Computed values

crystal, symmetry, system, measured, method, remark, result
Ag, -, +1.5% uniaxial strain parallel to [110], -, DFT (PBEsol), -, density of states N(E) averaged over approximately EF ± 0.2 eV 0.264 states/eV per atom; Fermi velocity averaged over the Fermi surface 14.14 10⁵ m/s; uniaxial normal stress (compression negative) 0.290 GPa
RbGaOSe, "Pmm2, #25", same cell size and shape as KGaOSe, -, PW91, -, density of states N(E) averaged over approximately EF ± 0.2 eV 0.168 states/eV per atom; Fermi velocity averaged over the Fermi surface 3.868 10⁵ m/s
ZrCoP, P-62m, -, -, PW91, -, density of states N(E) averaged over approximately EF ± 0.2 eV 0.637 states/eV per atom
Pd, -, -3% equibiaxial strain in (110), -, revPBE, -, density of states N(E) averaged over approximately EF ± 0.2 eV 1.901 states/eV per atom; Fermi velocity averaged over the Fermi surface 3.293 10⁵ m/s
ZrSiTe, "P4/nmm, #129", -, -, DFT-LDA, -, density of states N(E) averaged over approximately EF ± 0.2 eV 0.254 states/eV per atom
Hf3ZrC2N2, C2/m, -, -, DFT (PBE), -, density of states N(E) averaged over approximately EF ± 0.2 eV 0.239 states/eV per atom
GeIn₂S₂Te₂, "I4̄m2, #119", -, -, DFT (PBE), doubtful, density of states N(E) averaged over approximately EF ± 0.2 eV 0.262 states/eV per atom
CoFe, "C2/m, #12", +1.5% uniaxial strain parallel to [010], "unstrained CoFe (Pm-3m): ordered moment = 2.9 μB (for Fe, ordered alloy, neutron diffraction and magnetometer)", DFT (PBE), -, density of states N(E) averaged over approximately EF ± 0.2 eV 0.872 states/eV per atom; spin polarization around the Fermi energy -66.28 %; maximum spin magnetic moment on a single atom 2.597 μB; energy relative to the unstrained structure 1.812 meV per atom; uniaxial normal stress (compression negative) 3.522 GPa
Re₂Cr, "P3̄m1, #164", +2.4% equibiaxial strain in (101̄0), -, DFT (PBE), -, density of states N(E) averaged over approximately EF ± 0.2 eV 1.161 states/eV per atom; energy relative to the unstrained structure 23.53 meV per atom; mean in-plane stress σ∥ (positive = tensile) 10.47 GPa
Ba2ZrTiSe6, P-3m1, at 3 GPa, -, DFT (PBE), -, density of states N(E) averaged over approximately EF ± 0.2 eV 0.316 states/eV per atom
MoTi, "Pm3̄m, #221", -, -, DFT (PBEsol), -, density of states N(E) averaged over approximately EF ± 0.2 eV 1.684 states/eV per atom; Fermi velocity averaged over the Fermi surface 4.338 10⁵ m/s; modulus of rigidity (Hill average) 16.56 GPa; Young's modulus (Voigt–Reuss–Hill average) 48.23 GPa; elastic stiffness coefficient c11 238.3 GPa; elastic stiffness coefficient c12 159.2 GPa
ZrSnTe₄, -, atomically thin sheet, -, DFT (r2SCAN), -, density of states N(E) averaged over approximately EF ± 0.2 eV 0.258 states/eV per atom
KSnS₂, "R3̄m, #166", "under uniaxial strain of +3% in the [0001] direction, other dimensions fixed", -, DFT (PBEsol), -, density of states N(E) averaged over approximately EF ± 0.2 eV 0.730 states/eV per atom; Fermi velocity averaged over the Fermi surface 2.577 10⁵ m/s; energy relative to the unstrained structure 4.464 meV per atom; uniaxial normal stress (compression negative) 2.059 GPa
HfNiGe₂, "Pmn2₁, #31", +1.2% uniaxial strain parallel to [001], -, DFT (PBEsol), -, density of states N(E) averaged over approximately EF ± 0.2 eV 0.393 states/eV per atom; energy relative to the unstrained structure 1.085 meV per atom; uniaxial normal stress (compression negative) 2.067 GPa
ZrSSe, R3m, on the lattice of MoSSe, -, DFT-LDA, -, density of states N(E) averaged over approximately EF ± 0.2 eV 0.786 states/eV per atom; Fermi velocity averaged over the Fermi surface 2.512 10⁵ m/s
GeTa2C2Sn, P3m1, +1% biaxial strain in the (0001) plane, -, DFT (r2SCAN), -, density of states N(E) averaged over approximately EF ± 0.2 eV 0.504 states/eV per atom